Simulation summary

compound & symmetry & system & theory & remark & result \\
\hline
Cr2OSe & R-3m & - & GGA-PBEsol & - & magnetization M 1.88 Bohr magnetons per atom \\
tetragonal KTlTeCl₆ & P4₂/mmc & pressure: 4.5 GPa & HSE06@PBE & - & computed electronic band gap 2.69 eV \\
monoclinic ordered Hg₀.₂₅Zn₀.₇₅S & Pm & biaxially strained by +1% in the (010) plane & GGA-PBEsol & without LO-TO splitting & highest-frequency Γ mode without LO–TO splitting 334 cm⁻¹ \\
tetragonal HfCo₂Si & P4/mmm & - & GGA-PBEsol & - & near-Fermi-level density of states (DOS, window half-width ≈ 0.2 eV) 0.706 states/eV per atom \\
ordered In₀.₅Ga₀.₅Te & - & free-standing 2D crystal & GGA-PBEsol & doubtful & electron affinity 3.97 eV \\
tetragonal Cs₂NiO₂ & I4/mmm & - & r²SCAN & - & magnetization M 0.40 Bohr magnetons per atom \\
Cs2HfI6 & Fm-3m & +3% biaxial strain in the (110) plane, other dimensions held & r²SCAN & - & strain energy E_s 5.377 meV per atom; ⟨σ_∥⟩ (tension positive) 0.561 GPa \\
monoclinic La₂Mn₃Ir₃Ge₄ & P2/m & biaxially strained by -0.75% in the (001) plane & GGA-PBEsol & - & magnetization M 0.54 Bohr magnetons per atom \\